| Compound | Symmetry | System | Method | Average DOS within approximately ±0.4 eV of the Fermi level [states/eV per atom] |
|---|---|---|---|---|
| Pd3Sb2 | Ibam | neutral missing Sb atom, 30-atom cell | r2SCAN+SOC | 0.410 |